DFT results

Compound & Case & Theory & Remark & log10 of the first-order rate constant for reaction of the adsorbed species, in s⁻¹, at 250 °C \\
\hline
amorphous Al$_{2}$O$_{3}$ with 7.2 OH/nm² & reaction PhCOOH → C7H5O2* + H* (by O-H scission; PhCOOH = benzoic acid), 1.11 nm² slab cell, gas phase at 10 Pa & transition-state theory on ωB97M-V//r2SCAN+rVV10 & r2SCAN+rVV10 missed its lab check on sticking probabilities; includes a surface proton's move; one patch of a glass that a learned potential made; other bonds change too; the slab has a lower form & 10.8 \\